DFT results

formula  space group  functional  remark  bulk modulus [GPa]
MgCd2ZnTe4  P-42m  PET-OMAD-S (machine-learned potential)  -  41
TiRe3S5Te3  P3m1  rVV10  -  42
NaSrTlCl6  P312  MACE-MPA-0 (machine-learned potential)  -  14
W3MoSO7  Pm  rVV10  -  95
Cs8AsPI2  C2/m  PET-OMat-S (machine-learned potential)  -  6
Zn8S3SeTe4  P3m1  DFT-PBEsol  -  59
Cd6S5Te  Cm  PET-OMat-S (machine-learned potential)  -  49
Pt7Pd  Fm-3m  PET-OMat-S (machine-learned potential)  -  238
Mg6ZnO7  I4/mmm  DFT-PBEsol  -  165
NbZr3Ti2N6  P-3m1  PET-OMat-S (machine-learned potential)  -  253
YSc2InN4  Cmmm  DFT-PBEsol  -  191
Zn3S2Te  Imm2  PET-OMAD-S (machine-learned potential)  -  64
Hf2SnSb3  P-4m2  PET-OMAD-S (machine-learned potential)  -  92
HgZn3S3Te  P3m1  Stillinger-Weber (force field)  -  96
BaSr3Cl8  Pm-3m  PET-MAD-S 1.6 (machine-learned potential)  -  37
Mg2ZnAl  P6_3/mmc  DFT-PBEsol  -  50
Hf3ZrAu4Al4  Imm2  DFT-PBEsol  doubtful: it relaxed to a cell whose proportions differ from the given one's by over 8%  142
SrPt2Cd3  P6/mmm  DFT-PBEsol  -  90
Ca2PtAu  P4/mmm  DFT-HSE06  -  58
Sn2Ge3Si3  Pm  PET-OMAD-S (machine-learned potential)  -  63
LiTlHfF6  P312  PET-OMat-S (machine-learned potential)  -  25
Zr2ScAl9  P-3m1  DFT-PBEsol  -  103
MnHg3Se4  P-42m  MACE-MPA-0 (machine-learned potential)  -  40
RuPtP  F-43m  DFT (LDA)  -  275